Computed values

Task: estimate the BLYP result for Sc4InB2N7 (Cm) (+1% biaxial strain parallel to (001), zero out-of-plane strain).
Answer: computed band-gap energy 1.01 eV

Q: What does PET-OMat-S (machine-learned potential) give for CsCl-type SiRu (Pm-3m) ((001) in-plane biaxial strain of -1.6%)?
A: The volume per atom is 12.4 Å³/atom.

Q: What does HSE06 give for Cd2Zn3Se2Te3 (R3m) (constrained to the Mg2Zn3Se2Te3 lattice)?
A: The computed minimum vertical band gap is 1.099 eV.

Q: What does GFN1-xTB (tight binding) give for Si2GeN4 (P21/m) (uniaxially strained by +2% along [010]) (remark: without LO-TO splitting)?
A: The maximum zone-center phonon frequency (no LO-TO splitting) is 853 cm⁻¹.

Q: What does PBE give for BaAl2Si2 (Pnma) ((001) in-plane biaxial strain of -0.75%)?
A: The largest Si–ligand distance in the first coordination shell is 2.572 Å.

Q: What does MACE-MPA-0 (machine-learned potential) give for RbSn2N3O12 (R-3)?
A: The elastic stiffness constant C44 is 55.26 GPa, the Voigt-Reuss-Hill Poisson ratio ν_VRH is 0.244, the isotropic aggregate VP is 5.823 km/s, the transverse sound velocity vt of the polycrystalline aggregate is 3.387 km/s and the elastic Debye temperature θD is 489.8 K.

Q: What does TPSS give for AuInClBr (Amm2) (remark: doubtful)?
A: The density of electronic states g(E) within roughly 0.2 eV on either side of the Fermi level is 0.028 states/eV per atom.

Task: estimate the WC result for AuAgSn3 (C2).
Answer: K0 56 GPa

Task: estimate the PBE result for SrNi2As2 (P4/nmm).
Answer: density of electronic states g(E) within roughly 0.2 eV on either side of the Fermi level 0.654 states/eV per atom

Task: estimate the PET-MAD-S 1.6 (machine-learned potential) result for NbTaMo2 (Fm-3m) (remark: without LO-TO splitting).
Answer: maximum zone-center phonon frequency (no LO-TO splitting) 204 cm⁻¹

Task: estimate the LDA result for Cd3SSe2 (P-3m1) (under 3 GPa).
Answer: volume per atom 20.4 Å³/atom

Task: estimate the PBE+D3(BJ) result for HfZrCl8 (P2) (-1.5% biaxial strain in the (001) plane).
Answer: strain-induced change in total energy 1.849 meV per atom and average in-plane normal stress (+ tensile, − compressive) -0.584 GPa